Calculated properties

Within N12-SX, ScInAl in P-6m2 is found to have a density of states within about 0.2 eV of the Fermi level of 0.310 states/eV per atom and a mean Fermi velocity of 6.793 10⁵ m/s.
Within r2SCAN+SOC, the (001) surface of GeNbSc in No. 129 (t_film = 22.1 Å) is found to have a density of states within about 0.2 eV of the Fermi level of 0.870 states/eV per atom.
Within PBEsol+D3(BJ), a 2D form of CuO2 in No. 166 (2 monolayers) is found to have a density of states within about 0.2 eV of the Fermi level of 1.188 states/eV per atom.
Within HSE06, the (100) surface of AgAl2SiSr in No. 44 (t_film = 8.4 Å) is found to have a density of states within about 0.2 eV of the Fermi level of 0.352 states/eV per atom.
The (010) surface of CoHfNbSi2 in No. 12 (t_film = 7.6 Å) was studied in SG4, where its density of states within about 0.2 eV of the Fermi level equals 0.801 states/eV per atom.
A (110) slab of Ti3V (~11 Å thick, outermost Ti replaced by Zr) was studied in r2SCAN (remark: doubtful: the average over energy may be far from the value at the Fermi level itself, and can even change the other way), where its density of states within about 0.2 eV of the Fermi level equals 1.229 states/eV per atom.
Within PBEsol, the (100) surface of AsBaBiCu in No. 129 (t_film = 4.4 Å) (remark: doubtful) is found to have a density of states within about 0.2 eV of the Fermi level of 0.406 states/eV per atom.
The (111) surface of NbRh3 in No. 221 (t_film = 6.7 Å) was studied in LDA, where its density of states within about 0.2 eV of the Fermi level equals 1.071 states/eV per atom.
Within HSE06, the (110) surface of V3Rh2 in I4/mmm (8.3 Å film) is found to have a density of states within about 0.2 eV of the Fermi level of 0.918 states/eV per atom.
AlSiTa in No. 153 was studied in HSE06, where its density of states within about 0.2 eV of the Fermi level equals 0.314 states/eV per atom.
Within HSE06, the (001) surface of NbSi4Ti in No. 12 (t_film = 14.3 Å) is found to have a density of states within about 0.2 eV of the Fermi level of 0.364 states/eV per atom.
CoMn2Zn in No. 216 was studied in PBEsol+SOC (remark: doubtful), where its density of states within about 0.2 eV of the Fermi level equals 0.786 states/eV per atom, its largest spin moment on one atom equals 2.650 μB and its largest orbital moment on one atom, in size equals 0.031 μB.